monoclinic HfO2 (P21/c), Sn on Hf's site, charge +1, spin 1/2, about C1 symmetry / HSE06 hybrid DFT / total hafnium spin population -0.03 electrons / total oxygen spin population 1.04 electrons / total tin spin population -0.01 electrons